Simulation summary

compound; case; theory; remark; Sr···O separation of the attacked centre and the leaving atom [Å]; internuclear distance r between the attacked strontium and the fluorine of the attacking molecule [Å]; F(molecule)–H(transferred) distance [Å]; distance between the leaving O and the transferred H [Å]
amorphous SrTiO₃ network; reaction Sr-O + HF → Sr-F + H-O of one molecule with one Sr-O bond, at one 2.55 Å bond picked for a low transition state, with the attacked Sr bonded to 6 O, and the leaving O to 1 Ti and 3 Sr at angles of 93°, 100° and 143° to the bond, in the product; r²SCAN+rVV10; "a learned potential made the glass; other bonds change too; the molecule falls apart with no barrier; the attacked bond doesn't fully break"; 2.64; 2.68; 1.61; 1.00